Computed values

| Compound | Symmetry | Case | Method | Result |
|---|---|---|---|---|
| tetragonal AsCuPd | P4/nmm | at the lattice parameters of RhPdAs | DFT-PBEsol | ρλ product along [001] 11.17 10⁻¹⁶ Ω m² |
| tetragonal At3Ba4H4I | I4mm | - | DFT-PBEsol | Debye temperature (elastic) 172.4 K |
| cubic TaW2 | Fd-3m | - | DFT-PBEsol | λep 1.009; mean free path of electrons at room temperature 2.143 nm |
| trigonal PtS6SnZr | P3m1 | - | r2SCAN-L | harmonic average of the effective mass of holes over crystal directions 1.477 m_0 |